Calculations on a surface Si atom (bonded to 2 F and 2 O; 1.3 Å below the surface's top heavy atom; one of 7 alike) of α-quartz SiO2(0001) with 9.7 F per nm² with r²SCAN+rVV10 yield a shortest bond length Si-F of 1.56 Å, a longest bond length Si-F of 1.57 Å, a shortest bond length Si-O of 1.60 Å and a longest bond length Si-O of 1.61 Å.
With r²SCAN+rVV10, we obtain for a Si atom (bonded to 4 F, and to N of the surface) of intact adsorbed SiF4 on (0001) face of beta-Si3N4 bearing 6.0 NH2 and 6.0 NH species per square nanometre (adsorbed at an areal density of 0.67/nm²) a shortest bond length Si-F of 1.59 Å, a longest bond length Si-F of 1.66 Å, a bond length Si-N (to the surface) of 1.87 Å and a height above the adsorbate-free surface's top heavy atom of 1.6 Å.